Computed values

Task: estimate the PBEsol+DMFT result for Ni3Sb in P63/mmc, hexagonal.
Answer: calculated bandgap 0.00 eV

Experimentally, AlNi2Zr (Fm-3m) has a = 6.123 Å (Cu2MnAl type).
Q: What does r²SCAN give for Heusler AlNi2Zr?
A: The density ρ is 6.950 g/cc, the mean distance to the closest neighbouring atom is 2.634 Å, the length of lattice vector a is 6.084 Å and the mean distance d_avg of the 8 nearest atoms from the Zr site is 2.634 Å.

Q: What does PBEsol give for HNaSe in P21/m, monoclinic?
A: The static relative permittivity is 8.6.

Task: estimate the r²SCAN result for Ca3HfN6Zr2 in C2/m, monoclinic.
Answer: ΔE_f -1.79 eV per atom

Task: estimate the r²SCAN result for As4GaIn4Sb in I-4m2, tetragonal (-0.75% (001) biaxial strain).
Answer: perpendicular strain ε_⊥ along the (001) normal 0.784 %

Q: What does HISS give for GaSiTaZn in I-4m2, tetragonal (remark: without LO-TO splitting)?
A: The maximum zone-center phonon frequency (no LO-TO splitting) is 335 cm-1.

Task: estimate the r²SCAN result for O2Sr in Cmcm, orthorhombic (-1% (001) biaxial strain).
Answer: lowest zone-center optical phonon frequency (negative if imaginary) 93.74 cm-1, ε_∞ (isotropic average) 2.687 and static refractive index n(0) averaged over directions 1.639

Task: estimate the r2SCAN+SOC result for Pb2Se2SnTe in P-3m1, trigonal (+4.5% (10-10) biaxial strain).
Answer: calculated bandgap 0.00 eV

Task: estimate the HSE06 result for MgGa in Cmcm.
Answer: calculated bandgap 0.00 eV

Task: estimate the r2SCAN+rVV10+SOC result for Si5Sn3 in R3m, rhombohedral (4 GPa).
Answer: calculated bandgap 0.20 eV

Task: estimate the r2SCAN+rVV10 result for F6PtTl in C2/m, monoclinic.
Answer: volume 13.2 Å3/atom

Task: estimate the PET-MAD-S 1.6 (machine-learned potential) result for Al2MoTi3 in P-3m1, trigonal.
Answer: B_0 131 GPa

Q: What does PBEsol give for NiPdTi4 in Cmmm, orthorhombic?
A: The volume is 14.9 Å3/atom.

Task: estimate the PBEsol result for MoRu2W3 in Cmmm, orthorhombic.
Answer: volume 15.0 Å3/atom

Task: estimate the MS-PBEl result for CaPd2Ti in P4/mmm, tetragonal.
Answer: density of states within about 0.2 eV of the Fermi energy 0.698 states/eV per atom

Q: What does vdW-DF2 give for ZrV2Al2 in P4/mbm (on the lattice of ZrTi2Al2)?
A: The density of states within about 0.2 eV of the Fermi energy is 1.117 states/eV per atom.

Q: What does PET-OMat-S (machine-learned potential) give for Al3Hf2Zr in Cmmm, orthorhombic (remark: without LO-TO splitting)?
A: The maximum zone-center phonon frequency (no LO-TO splitting) is 297 cm-1.

Task: estimate the PET-OMAD-S (machine-learned potential) result for In4PSb3 in Amm2, orthorhombic.
Answer: Debye temperature from elastic wave velocities 201.9 K

Task: estimate the SevenNet-0 (machine-learned potential) result for AuLuOS in Cmme, orthorhombic.
Answer: lowest zone-center optical phonon frequency (negative if imaginary) 12.10 cm-1

Q: What does GW (G0W0 from r2SCAN) give for SbNTe in P21/c (+2% biaxial strain in the (001) plane)?
A: The calculated bandgap is 1.58 eV.

Task: estimate the PET-OMat-S (machine-learned potential) result for Br2Li5N in Immm, orthorhombic (shear strain of +1.12% between the [010] and [100] directions) (remark: without LO-TO splitting).
Answer: maximum zone-center phonon frequency (no LO-TO splitting) 643 cm-1

Task: estimate the PBEsol result for Se4VY in I41/a, tetragonal.
Answer: ΔE_f -0.91 eV per atom

Q: What does evGW@r2SCAN give for BaO2S4Sr5 in Cm, monoclinic?
A: The calculated bandgap is 4.40 eV.

Task: estimate the LAK result for Sn2PbTe3 in P6322.
Answer: ΔE_f -0.22 eV per atom